Simulation summary

rhombohedral BiTlS2 in R-3m, neutral bismuth on the thallium site, 28-site supercell, all Δμ = 0 relative to the elemental phases | DFT (LDA) (remark: doubtful) | formation energy 0.69 eV
tetragonal Zr2HfN3 in I4/mmm | DFT-PBEsol | volume 11.7 Å³ per atom
cubic Al3S4 in Fd-3m, neutral aluminum vacancy (6-fold site), 56-atom cell, Al-rich growth conditions | DFT-PBEsol (remark: doubtful) | formation energy -1.41 eV
rhombohedral Ti3NbC4 in R-3m, chlorine replacing carbon (next to 6 Ti), on 1 of 16 sublattice sites | DFT-PBE | lattice constant a 3.128 Å | lattice constant c 30.51 Å | mean distance from the doped site to its 6 nearest neighbours 2.387 Å | change in volume per atom 3.015 %
In2GaSe3, sheet | DFT-PBEsol | calculated band gap 1.76 eV
hcp Au | revPBE+D3(BJ) | mean Fermi velocity 12.47 10⁵ m/s
MoSi2-type FeAl2 in I4/mmm, (001) surface, 12.7 Å film | DFT-PBE (remark: doubtful: it includes the strain energy of another functional's geometry) | surface energy 1.46 J/m²
HfN in P63/mmc, (10-10) surface, 8.2 Å film | AM05 | work function 3.06 eV; vs measured: HfN (Fm-3m): work function = 3.7 eV
monoclinic CoMo2S4 in C2/m, (001) face, t_film = 16.1 Å | DFT-PBE | mean distance to the nearest neighbour 2.282 Å | distance between the film's outermost nuclei 15.27 Å | shortest distance between two atoms 2.158 Å
cubic AlAgRhRu in F-43m, (110) face, t_film = 6.6 Å | DFT (r2SCAN) | work function 4.77 eV
MnP-type PtGe, (100) face, t_film = 8.6 Å | DFT (r2SCAN) | work function 4.91 eV
B2NP in R3m, (11-20) surface, 5.8 Å film | DFT-PBEsol | ionization energy 5.38 eV
orthorhombic RuMn2Ge in Ama2, (100) face, t_film = 6.1 Å | DFT-PBEsol | magnetic moment 1.40 μB per atom
NiCu4 in C2/m, (001) surface, 10.9 Å film | DFT-PBE | mean distance to the nearest neighbour 2.490 Å | distance between the film's outermost nuclei 9.558 Å | shortest distance between two atoms 2.456 Å
CaF2-type NiSi2, copper replacing nickel, on 1 of 8 sublattice sites | DFT-PBEsol | substitution energy 1.86 eV
Ga2SeS in C2/m, sheet, 2 layers | r2SCAN+D3(BJ) (remark: doubtful) | hole mass (harmonic mean over directions) 4.234 m_e